a-InGaZnO<sub>4</sub> (low density, 5.53 g/cc), O atom (bonded to 2 Ga and 1 Zn; 3.81 Å from the defect) at an O vacancy (charge +2; the missing O was bonded to 1 Ga and 2 Zn; nearest metals Zn at 2.2 Å, Ga at 2.3 Å, Zn at 2.5 Å, Zn at 3.1 Å and Ga at 3.7 Å); r²SCAN (remark: not checked against measurements; a learned potential made the glass; without the cell's charged background, about 0.2 eV higher per unit of positive charge; with the core hole its sign may differ); ΔE<sub>B</sub>(O 1s, initial state) with respect to the pristine-film O average -0.18 eV; change in the atom's initial-state O 1s binding energy on introducing the defect 0.08 eV